{"compound": "Ti5Si3", "space_group": "#193", "system": "diffusion of interstitial chlorine, parallel to [001], where diffusion is fastest", "method": "r²SCAN + harmonic transition-state theory", "remark": "not checked against measurements; one saddle of the network is mostly a move of host atoms, with an assumed prefactor", "log10 of the diffusivity in m²/s (100 °C)": -46.6, "log10 of the diffusivity in m²/s (400 °C)": -28.7, "log10 of the diffusivity in m²/s (800 °C)": -20.4, "activation energy of diffusion (Arrhenius slope at 400 °C) [eV]": 2.97, "log10 of the diffusion prefactor D0 in m²/s (400 °C)": -6.5}